{"formula": "thermal ALD of CuAl2 on Al-terminated θ-CuAl2(001) from Cu(hfac)(vtms), then Al(CH3)3, then H2", "case": "doses: 10 Pa for 2 s then 100 Pa for 10 s then 100 Pa for 10 s, with 5 s purges, hfac: hexafluoroacetylacetonate, vtms: vinyltrimethylsilane, SiC5H12", "xc": "a mean-field microkinetic model on rev-vdW-DF2 (worse than guessing on published processes)", "remark": "this model missed its lab check; the model has no sink for the precursor's carbon, so any that stays limits growth; saturation is unsure, as dense layers rebuild the surface; no growth of CuAl2, with solid C favoured; that may be false, as this functional puts deposition too far uphill; not yet steady", "net growth per cycle (GPC) of Al at 300 °C [atoms/nm²]": 0.025, "net growth per cycle (GPC) of Cu at 300 °C [atoms/nm²]": 0.0076}
{"formula": "wurtzite Al0.67Sc0.33N with Mg on 2.08% of the cation sites and O on 2.08% of the anion sites", "case": "stress-free, one quasi-random Al31Sc16MgN47O cell, uniform polarization reversal through the layered hexagonal structure", "xc": "r2SCAN+rVV10", "remark": "this method missed its lab check; real films switch at far lower fields", "theoretical intrinsic coercivity from the steepest slope of the polarization-reversal path, forward [MV/cm]": 11.8, "Ec,int from the path's maximum slope, backward direction [MV/cm]": 11.6}